DFT results

According to r2SCAN+U, Li5Ni2Fe5O12 in C2 has a net magnetization of 0.00 μB/atom.

At the Slack's formula on r2SCAN's elastic constants level, La8YSc7O24 in P-1 shows a κ_L (Slack, 300 K) of 5.0 W/(m·K).